AlYO3 (R32, #155), -3% axial strain in the [0001] direction; SCAN (remark: doubtful); harmonic mean of the directional hole effective masses: 1.740 m_0
Zr4CaO8 (R-3m, #166); SevenNet-0 (machine-learned potential); C44: 15.80 GPa; Poisson's ratio (Voigt–Reuss–Hill average): 0.303; longitudinal wave velocity of the polycrystalline aggregate: 4.787 km s⁻¹; S-wave velocity of the polycrystalline material: 2.546 km s⁻¹; Debye temperature from elastic constants: 339.0 K
Al2ScLaO6 (R32, #155); MACE-MPA-0+D3(BJ) (machine-learned potential); enthalpy of formation: -3.46 eV/atom
ordered CuGa0.5Al0.5O2 (P-3m1, #164), +1% [11-20] uniaxial strain, lateral dimensions fixed; GGA-PBEsol; static dielectric constant κ: 10.0
BiCd2 (P6/mmm, #191); GGA-PBE; volume: 26.9 Å³/atom
TaNaSO2 (P4/mmm, #123), ε_biax = +1% in the (110) plane; LDA; electron effective mass m*: 0.27 m_0
Ga6N5As (Cm, #8); GGA-PBEsol; volume: 12.9 Å³/atom
NaCrMn3O8 (P-1); r²SCAN; net magnetic moment μ: 0.00 Bohr magnetons per atom
Ag2ClBr (R-3m); LDA; theoretical minimum vertical band gap: 0.461 eV
PdTeSe (P3m1, #156), ε_biax = -1.5% in the (0001) plane; GGA-PBE; theoretical energy gap: 0.00 eV
NaNO2 (Imm2, #44), +1.6% axial strain in the [010] direction; CHGNet 0.3.0 (machine-learned potential); lowest zone-center optical phonon frequency (negative if imaginary): 57.94 cm⁻¹
VAlAg4O6 (F222, #22), +2% axial strain in the [010] direction; GGA-PBE; a-axis length: 7.815 Å; b: 8.389 Å; unit cell dimension c: 18.41 Å; calculated density: 6.665 g/cm^3; mean distance to the closest neighbouring atom: 1.986 Å; shortest V–neighbor distance in the first coordination shell: 1.842 Å
4H-SiC, -2% axial strain in the [0001] direction; GW (G0W0 from PBE); theoretical energy gap: 3.05 eV [experimental value: unstrained SiC (4H, P63mc): band gap 3.27 eV]
PtHfS2Se2 (P3m1, #156); PBE+D3(BJ) (remark: doubtful: the gap is so narrow that the bands may be inverted); electron effective mass m*: 0.50 m_0
Mg2SnSiN4 (I-4), +1.5% biaxial strain in the (100) plane; HSE06@PBE; theoretical energy gap: 3.11 eV
Sn4AgAu3 (R3, #146); PET-OMAD-S (machine-learned potential); volume: 21.1 Å³/atom
ordered MoS0.5Se1.5 (Imm2, #44), ε_biax = -1% in the (010) plane; LDA; harmonic mean of the directional hole effective masses: 0.900 m_0; E_strained − E_unstrained: 2.857 meV atom⁻¹; mean biaxial stress (tension positive): -2.490 GPa
CaS (P63/mmc, #194); HSE; theoretical energy gap: 3.91 eV [experimental value: CaS (NaCl type, Fm-3m): band gap 4.43 eV (single crystal, 2 K, indirect, X conduction band to Gamma valence band)]
RuPdNi2Ge4 (Pm), +1.5% biaxial strain in the (001) plane; GGA-PBEsol; electronic density of states near the Fermi level (within about 0.2 eV): 0.374 states/eV per atom; E_strained − E_unstrained: 4.426 meV atom⁻¹; mean biaxial stress (tension positive): 3.367 GPa
Al3In3P5As (Pmm2, #25); MACE-MPA-0 (machine-learned potential); bulk modulus B: 82 GPa
CdSrAsCl (Pmm2, #25); revPBE; theoretical energy gap: 0.00 eV
TiBi2ZnO6 (P4mm, #99); LDA (remark: doubtful: it includes the strain energy of another functional's geometry); enthalpy of formation: -2.13 eV/atom
TaScSr2O6 (C2/c, #15); MACE-MPA-0 (machine-learned potential) (remark: without LO-TO splitting); maximum zone-center phonon frequency (no LO-TO splitting): 790 cm⁻¹
ordered WS0.5Se1.5 (P3m1, #156); r2SCAN+D3(BJ); theoretical energy gap: 1.05 eV
BiGaCu6 (P-6m2, #187), ε_biax = +0.5% in the (0001) plane; GGA-PBE (remark: doubtful); E_strained − E_unstrained: 0.010 meV atom⁻¹
Na2Si2O5 (P4/mmm, #123), ε_biax = +1% in the (100) plane; GGA-PBE; unit cell dimension c: 7.645 Å; calculated density: 3.403 g/cm^3; mean distance to the closest neighbouring atom: 1.877 Å; shortest O–neighbor distance in the first coordination shell: 1.705 Å; longest O bond length in the first coordination shell: 1.752 Å; out-of-plane strain ε_⊥ for the (100) orientation: -2.734 % [experimental value: unstrained Na2Si2O5 (amorphous): density 2.49 g/cm³]
ordered Sn0.125Si0.875 (Pmm2, #25), P = 2 GPa; LDA; theoretical minimum vertical band gap: 0.262 eV
CrAlBr6, sheet; GGA-PBEsol; largest single-site spin moment (m_max): 2.725 μB
ordered Hf0.25Zr0.5Ti0.25O2 (P-42m, #111), ε_biax = +1.5% in the (001) plane; PET-OMat-S+D3(BJ) (machine-learned potential); E_strained − E_unstrained: 5.941 meV atom⁻¹; mean biaxial stress (tension positive): 5.678 GPa
ordered Ta0.6Nb0.4C (R-3m, #166), +2% [11-20] uniaxial strain, lateral dimensions fixed; RPBE; electronic density of states near the Fermi level (within about 0.2 eV): 0.336 states/eV per atom
In4Ga3AlN8 (P-4), +3% biaxial strain in the (001) plane; MACE-MPA-0 (machine-learned potential); volume: 13.8 Å³/atom
InSnTe2 (P4/mmm), +0.5% biaxial strain in the (001) plane; MACE-MPA-0 (machine-learned potential); lowest zone-center optical phonon frequency (negative if imaginary): 20.80 cm⁻¹